Calculated properties

Within r2SCAN+rVV10, one HF molecule in organosilicate glass (SiCOH) with one methyl group to each Si (modelled as Si22C22O33H66) (at one cell's lowest site, centred 1.72 Å from the nearest atom of the undisturbed glass, closest contact H to O 1.62 Å, at rest) (remark: the glass is a bond-switching model) is found to have a maximum guest harmonic frequency in the frozen-host approximation of 3370 cm-1, a 2nd highest harmonic vibrational wavenumber of the guest in the rigid glass of 840 cm-1, a 3rd highest harmonic frequency from the guest-only partial Hessian of 740 cm-1, a guest harm. vib. freq. (4th highest, glass fixed) of 200 cm-1 and a guest harm. vib. freq. (5th highest, glass fixed) of 130 cm-1.
Within PW6B95-D3(BJ)//ωB97X-D3(BJ), the exchange reaction MoOCl4(g) + Al(CH3)3(g) → MoO(CH3)Cl3(g) + Al(CH3)2Cl(g) (remark: not checked against measurements) is found to have an enthalpy of the singlet transition state for step 1 of 2 relative to the separated reactants at 298 K of -48.8 kJ/mol.
rock-salt hafnium monocarbide was studied in optB88-vdW//rev-vdW-DF2 (remark: not checked against measurements), where its enthalpy of formation at 298 K (harmonic approximation) equals -1.050 eV atom⁻¹.
the gas-phase reaction Si(CH3)3(NHSi(CH3)3) + cyclo[OSiH2OSiH2OSiH2] → Si(CH3)3(NHSiH2OSiH2OSiH2OSi(CH3)3) (second reactant: a molecular model of a siloxane ring of three Si; surface modeled: silica) was studied in PW6B95-D3(BJ)//ωB97X-D3(BJ) (remark: not checked against measurements), where its ΔH_r(T = 298 K) equals -56.1 kJ/mol.
An In atom (neighbours O at 2.06, 2.07, 2.17 and 2.29 Å; H at 1.77 Å; nearest metal Ga at 3.07 Å; 1.77 Å from the defect) at an O vacancy holding two H (charge 0; as two H on metals; the missing O was bonded to 3 In; nearest metals In at 2.1 Å, In at 2.1 Å, In at 2.1 Å, Ga at 3.2 Å and Zn at 3.7 Å) in amorphous In-Ga-Zn-O (In:Ga:Zn = 1:2:1) was studied in LAK on r2SCAN geometries (remark: such values missed their lab check, which had only other elements; a learned potential made the glass), where its C_Q(¹¹⁵In) equals -265 MHz and its EFG asymmetry parameter η equals 0.72.
The etch step (*Si)SiF3 + *Si-F → *Si + *Si + SiF4(g) (SiF4 leaving, with a neighbour's F; once the site has reacted with 2 F2) on Si(111) with a full layer of F, one on each top Si atom (1.15 nm² cell) was studied in r2SCAN+rVV10 (remark: an adsorbed atom starts beneath the surface), where its Si-F separation at the saddle point (bond formed in the reaction) equals 1.67 Å, its silicon-fluorine distance in the transition-state geometry, for the bond that breaks equals 2.15 Å, its Si-Si distance at the transition state, a bond that the reaction breaks equals 2.94 Å and its lower bound on ν‡, the imaginary frequency at the saddle point equals 201 cm-1.
the gas-phase reaction SiH3(OtBu) → SiH2 + tBuOH was studied in transition-state theory on CCSD(T)//PBE0-D3(BJ) (remark: not checked against measurements), where its log10 of the high-pressure-limit rate constant in s⁻¹ at 200 °C equals -21.9, its log10 of the high-pressure-limit rate constant in s⁻¹ at 300 °C equals -15.7 and its log10 of the high-pressure-limit rate constant in s⁻¹ at 400 °C equals -11.3.
an unsupported 5-cation-layer Hf0.5Zr0.5O2 (111) slab cleaved from the monoclinic P21/c phase (Hf and Zr in alternate planes, with 5 H2O taken up on each face per 49 Å² cell) was studied in PBEsol on r2SCAN+rVV10 geometries (remark: not checked against measurements; some molecules are loosely bound and turn easily; sensitive to the arrangement of H), where its vacuum-level difference ΔE_vac between the two sides (absolute value) equals 0.08 eV.